Computed values

When the WO3(−101)/Ag(001) interface is calculated with r2SCAN+rVV10 (remark: this method failed a lab check: a work of adhesion's change between two substrates), the ideal work of separation (W_sep) is 0.720 J/m2, the adhesion work (no more than twice the surface energy of the metal) is 0.718 J/m2 and the contact angle is 116 degrees.